First-principles data

## YRh3Sn2 (P6mm)
PET-OMat-S (machine-learned potential) results
lowest optical phonon at the zone centre (negative if imaginary): 73.45 cm⁻¹

## η-AuSn4 (Ccce), -3% uniaxial strain along [100]
MACE-MPA-0 (machine-learned potential) results
lowest optical phonon at the zone centre (negative if imaginary): 19.93 cm⁻¹